1. SrBi5O9 (P1): r2SCAN+rVV10 (remark: the magnetic order is undecided) net magnetic moment 0.0 μB per atom
2. ScTiVO₄ (No. 95): r2SCAN+U net magnetic moment 0.0 μB per atom
3. LiZn2GaSe4 (I-4): r2SCAN+rVV10 net magnetic moment 0.0 μB per atom
4. Li₅Ni₉P₇ (No. 174): r²SCAN net magnetic moment 0.0 μB per atom
5. Ca₇Mg(O₂)₈ (No. 1): r2SCAN0 net magnetic moment 0.0 μB per atom
6. BaMg₁₁ (No. 141): r²SCAN net magnetic moment 0.0 μB per atom
7. YTaN₂ (No. 62): r²SCAN net magnetic moment 0.0 μB per atom
8. ThNi2Si2 (I4/mmm): r²SCAN net magnetic moment 0.0 μB per atom
9. L12 Pt₃Ag: r²SCAN net magnetic moment 0.0 μB per atom
10. ThCu₂Si₂ (No. 139): r²SCAN net magnetic moment 0.0 μB per atom
11. ScTiN2 (R-3m): r2SCAN+rVV10 net magnetic moment 0.0 μB per atom
12. TbNi₂Al (No. 194): r²SCAN (remark: 4f moments left out) net magnetic moment 0.0 μB per atom